Calculated properties

| crystal | case | functional | remark | result |
|---|---|---|---|---|
| wet-etch step in which F⁻, with NH₄⁺ present, breaks the Si-Si bond of Si(OH)F-Si on an edge of a ten-atom silicon cluster terminated by H (cluster model of the (100) Si face), in aqueous solution | 3 further explicit waters, etchant at 1 mol/L, its parts already together, associative path | B3LYP-D4/C-PCM | this method missed its lab check | free energy rise between the two structures that determine the ωB97M-V barrier (25 °C) 33.5 kJ/mol |
| pristine tantalum (110) substrate | C atom (in C5H12AlO; bonded to 3 H and Al) of reacted AlMe2(OiPr) (split into C5H12AlO (on Ta) and H (on Ta)), coverage 0.81 per nm² | r²SCAN ΔSCF on r²SCAN+rVV10 geometries | its lab check passed, but had no case like this; other products may be lower; a charge-transfer final state, so the main line may lie higher | C 1s core-level binding energy (CLBE, Fermi-level reference, aligned to one measured peak) 283.73 eV |
| amorphous Cu₅₀Zr₅₀ with one added Y atom | relaxed from the largest voids, mean over sites | r2SCAN meta-GGA | this method missed its lab check; a learned potential made the glass; some hops end in hardly any well; single hops understate the barrier to diffusion | migration barrier of the lowest-energy single hop, relative to its starting site 1.56 eV |
| gaseous GeMe3Et | name: ethyltrimethylgermane | binary-encounter-Bethe (BEB) theory on G0W0 levels//ωB97X-D3(BJ) | not checked against measurements | total electron-impact ionization cross section at 70 eV 19.8 Å²; total electron-impact ionization cross section at 100 eV 18.9 Å²; total electron-impact ionization cross section at 200 eV 14.6 Å²; total electron-impact ionization cross section at 500 eV 8.33 Å²; total electron-impact ionization cross section at 1000 eV 5.00 Å² |